Calculated properties

With PBE+D3(BJ), we obtain for orthorhombic Hf2ZrTiN4Br4 in Fmm2, #42 a calculated direct band gap of 1.390 eV.
With HSE06@PBE, we obtain for the (11-20) surface of CdMgTe2 in P3m1 (4.6 Å film) a calculated direct band gap of 3.334 eV.
With DFT (PBEsol), we obtain for the (11-20) surface of InBNAs in R3m (3.5 Å film) a calculated direct band gap of 1.721 eV.
Calculations on monoclinic MgSiO3 in C2/m, #12 with HSE06@PBE yield a calculated direct band gap of 6.616 eV. Experiment gives MgSiO3 (enstatite, Pbca) a band gap of 8.8 eV (300 K, normal-incidence specular reflectance).